Simulation summary

r²SCAN+rVV10 predicts that monoclinic PaBa₂K₃S₆ (C2/m) has a bulk modulus of 34 GPa.